First-principles data

Al4PAs3 (Cm), on the lattice of Ga4PAs3 by rSCAN => hole effective mass (harmonic mean over directions) 0.290 mₑ
Sc2Al3BN6 (No. 156) by RPBE => hole effective mass (harmonic mean over directions) 1.388 mₑ
27R-SiC (No. 160), biaxial ε∥ = +1%, (0001) plane by GGA-PBEsol => hole effective mass (harmonic mean over directions) 0.617 mₑ, strain energy 3.724 meV/atom, average in-plane normal stress (+ tensile, − compressive) 5.733 GPa [experiment: unstrained SiC (6H, P63mc): hole mass = 1 m_e]
CaSn2ZnO4 (No. 99) by PBE+D3(BJ) (remark: doubtful) => hole effective mass (harmonic mean over directions) 1.047 mₑ